PBEsol (partly with r²SCAN force constants) + T-matrix and Boltzmann transport gives Si-site Au in 4H-SiC (4H structure, hexagonal Si site, charge-neutral, spin moment 3 μB, 1×10²⁰ defects per cm³, at 300 K in the relaxation time approximation) (remark: the same calculation in r2SCAN missed its lab check; leaves out scattering by the defect's spin or reorientation; from a small supercell, whose images affect the defect strongly) a vibrational frequency below which modes carry 50% of the phonon heat flux of 5.9 THz and a phonon MFP at 50% thermal conductivity accumulation of 110 nm.